Calculated properties

Calculations on SnO₂(110) on MgSe₂(100) with r²SCAN+rVV10 with HSE06 band edges yield a valence band offset ΔEv (positive if lower in the substrate) of -2.35 eV and a conduction band offset ΔEc (positive if lower in the substrate) of -2.16 eV.

With r²SCAN+rVV10 with HSE06 band edges, we obtain for t-HfO₂(101) on Tm₂O₂S(0001) (remark: 4f levels left out) a valence band offset ΔEv (positive if lower in the substrate) of -1.23 eV and a conduction band offset ΔEc (positive if lower in the substrate) of 0.940 eV.

Calculations on Fm-3m NaCl(100) on Pbam Ca2SnO4(010), fit 2 with r²SCAN+rVV10 with HSE06 band edges yield a valence band offset ΔEv (positive if lower in the substrate) of -0.877 eV and a conduction band offset ΔEc (positive if lower in the substrate) of 1.33 eV.

Calculations on trigonal La₂O₃(0001) on RbHoS₂(0001) with r²SCAN+rVV10 with HSE06 band edges (remark: 4f levels left out) yield a valence band offset ΔEv (positive if lower in the substrate) of -3.31 eV and a conduction band offset ΔEc (positive if lower in the substrate) of -1.20 eV.

Calculations on KNbO₃(100) on BaSnO₃(100) with r²SCAN+rVV10 with HSE06 band edges yield a valence band offset ΔEv (positive if lower in the substrate) of -1.05 eV and a conduction band offset ΔEc (positive if lower in the substrate) of -0.343 eV.

With r²SCAN+rVV10 with HSE06 band edges, we obtain for ZnSe(110) on Bi₂MoO₆(120), fit 3 a valence band offset ΔEv (positive if lower in the substrate) of 1.64 eV and a conduction band offset ΔEc (positive if lower in the substrate) of 0.932 eV.

Calculations on Pm-3m TlBr(110) on Fm-3m RbI(100) with r²SCAN+rVV10 with HSE06 band edges yield a valence band offset ΔEv (positive if lower in the substrate) of 0.301 eV and a conduction band offset ΔEc (positive if lower in the substrate) of -2.45 eV.

Calculations on MgGeP₂(001) on BaSiO₃(001) with r²SCAN+rVV10 with HSE06 band edges yield a valence band offset ΔEv (positive if lower in the substrate) of 3.02 eV and a conduction band offset ΔEc (positive if lower in the substrate) of -1.36 eV.

With r²SCAN+rVV10 with HSE06 band edges, we obtain for NaBr(110) on cubic La₂O₃(110) a valence band offset ΔEv (positive if lower in the substrate) of -0.902 eV and a conduction band offset ΔEc (positive if lower in the substrate) of -0.475 eV.

Calculations on P42/mnm ZnF2(100) on R-3m SrCN2(01-12) with r²SCAN+rVV10 with HSE06 band edges yield a valence band offset ΔEv (positive if lower in the substrate) of -4.16 eV and a conduction band offset ΔEc (positive if lower in the substrate) of -2.42 eV.

Calculations on Y₃Al₅O₁₂(110) on PbS(110) with r²SCAN+rVV10 with HSE06 band edges yield a valence band offset ΔEv (positive if lower in the substrate) of -3.07 eV and a conduction band offset ΔEc (positive if lower in the substrate) of 2.73 eV.

Calculations on AgBr(100) on BaTe₃(001) with r²SCAN+rVV10 with HSE06 band edges yield a valence band offset ΔEv (positive if lower in the substrate) of 0.310 eV and a conduction band offset ΔEc (positive if lower in the substrate) of 0.872 eV.

With r²SCAN+rVV10 with HSE06 band edges, we obtain for LiBr(100) on Si₃Ge(110) [diamond structure (100)] a valence band offset ΔEv (positive if lower in the substrate) of -1.94 eV and a conduction band offset ΔEc (positive if lower in the substrate) of 3.37 eV.

With r²SCAN+rVV10 with HSE06 band edges, we obtain for hexagonal CuAlO₂(112̄0) on SnNb₂O₆(100) a valence band offset ΔEv (positive if lower in the substrate) of 0.592 eV and a conduction band offset ΔEc (positive if lower in the substrate) of 1.61 eV.

Calculations on Fm-3m SrF2(111) on I41/amd Mg2NF(101), fit 2 with r²SCAN+rVV10 with HSE06 band edges yield a valence band offset ΔEv (positive if lower in the substrate) of -5.09 eV and a conduction band offset ΔEc (positive if lower in the substrate) of 0.310 eV.

Calculations on SnF₄(001) on cubic CdS(110), fit 2 with r²SCAN+rVV10 with HSE06 band edges yield a valence band offset ΔEv (positive if lower in the substrate) of -5.23 eV and a conduction band offset ΔEc (positive if lower in the substrate) of -1.80 eV.

Calculations on MoO₃(100) on cubic ZnS(110) with r²SCAN+rVV10 with HSE06 band edges yield a valence band offset ΔEv (positive if lower in the substrate) of -2.38 eV and a conduction band offset ΔEc (positive if lower in the substrate) of -2.58 eV.

Calculations on P42/mnm MgF2(100) on Pm-3m CsHgF3(100) with r²SCAN+rVV10 with HSE06 band edges yield a valence band offset ΔEv (positive if lower in the substrate) of -2.59 eV and a conduction band offset ΔEc (positive if lower in the substrate) of 4.71 eV.

Calculations on tetragonal GeO₂(100) on monoclinic Al₂O₃(100) with r²SCAN+rVV10 with HSE06 band edges yield a valence band offset ΔEv (positive if lower in the substrate) of -0.854 eV and a conduction band offset ΔEc (positive if lower in the substrate) of -3.74 eV.

With r²SCAN+rVV10 with HSE06 band edges, we obtain for LiF(100) on SnF₄(001) a valence band offset ΔEv (positive if lower in the substrate) of 3.42 eV and a conduction band offset ΔEc (positive if lower in the substrate) of 9.73 eV.

Calculations on tetragonal GeO₂(110) on AlNbO₄(001) with r²SCAN+rVV10 with HSE06 band edges yield a valence band offset ΔEv (positive if lower in the substrate) of -0.0612 eV and a conduction band offset ΔEc (positive if lower in the substrate) of -1.43 eV.

Calculations on F-43m AlSb(110) on F-43m CuI(110) with r²SCAN+rVV10 with HSE06 band edges yield a valence band offset ΔEv (positive if lower in the substrate) of 0.762 eV and a conduction band offset ΔEc (positive if lower in the substrate) of -0.239 eV.

Calculations on Pnma NaMgF3(101) on C2221 Y3TaO7(010) with r²SCAN+rVV10 with HSE06 band edges yield a valence band offset ΔEv (positive if lower in the substrate) of -3.38 eV and a conduction band offset ΔEc (positive if lower in the substrate) of 1.17 eV.

Calculations on WSe₂(0001) on AgScSe₂(101̄0) with r²SCAN+rVV10 with HSE06 band edges yield a valence band offset ΔEv (positive if lower in the substrate) of 0.590 eV and a conduction band offset ΔEc (positive if lower in the substrate) of 0.655 eV.

With r²SCAN+rVV10 with HSE06 band edges, we obtain for hexagonal BN(0001) on Ta₂O₅(110) a valence band offset ΔEv (positive if lower in the substrate) of -0.296 eV and a conduction band offset ΔEc (positive if lower in the substrate) of 0.534 eV.

With r²SCAN+rVV10 with HSE06 band edges, we obtain for Pbam Bi2Al4O9(010) on P-4m2 Ga2AsP(100) [zincblende (110)] a valence band offset ΔEv (positive if lower in the substrate) of -2.35 eV and a conduction band offset ΔEc (positive if lower in the substrate) of -0.246 eV.

Calculations on PbCl₂(001) on hexagonal CdSe(0001)A with r²SCAN+rVV10 with HSE06 band edges yield a valence band offset ΔEv (positive if lower in the substrate) of -1.98 eV and a conduction band offset ΔEc (positive if lower in the substrate) of 0.825 eV.

With r²SCAN+rVV10 with HSE06 band edges, we obtain for P42/mnm MgF2(101) on P21 Te2O5(001) a valence band offset ΔEv (positive if lower in the substrate) of -2.33 eV and a conduction band offset ΔEc (positive if lower in the substrate) of 3.97 eV.

With r²SCAN+rVV10 with HSE06 band edges, we obtain for CaO(100) on TiO₂(100) (P4₂/mnm) a valence band offset ΔEv (positive if lower in the substrate) of 2.22 eV and a conduction band offset ΔEc (positive if lower in the substrate) of 4.15 eV.

With r²SCAN+rVV10 with HSE06 band edges, we obtain for LiI(110) on tetragonal BaTiO₃(100) a valence band offset ΔEv (positive if lower in the substrate) of 2.64 eV and a conduction band offset ΔEc (positive if lower in the substrate) of 4.32 eV.

With r²SCAN+rVV10 with HSE06 band edges, we obtain for TiO₂(110) (P4₂/mnm) on CuBS₂(101) a valence band offset ΔEv (positive if lower in the substrate) of -2.19 eV and a conduction band offset ΔEc (positive if lower in the substrate) of -1.56 eV.

With r²SCAN+rVV10 with HSE06 band edges, we obtain for InAs(111)A on MgBe₂N₂(0001) a valence band offset ΔEv (positive if lower in the substrate) of 1.44 eV and a conduction band offset ΔEc (positive if lower in the substrate) of -3.70 eV.